First-principles data

clean W(110) surface versus an a-SiO$_2$ surface with 4.1 OH groups per nm², initial uptake of isopropoxodimethylaluminium after the inhibitor acetic acid (100 Pa; a layer with a one-molecule gap in each cell wherever it stays), precursor at 10 Pa by transition-state theory on rev-vdW-DF2//r²SCAN+rVV10 (no better than guessing on published processes) (remark: this method missed its lab check on sticking probabilities; first steps on ideal surfaces, not a film's selectivity; one patch of a glass that a learned potential made; the reference surface relaxed to a lower form; the slab has a lower form; this approach missed its lab check on selectivity; uptake on W(110) is rough) -> log10(R_W(110)/R_SiO$_2$) for uptake at 150 °C -24.2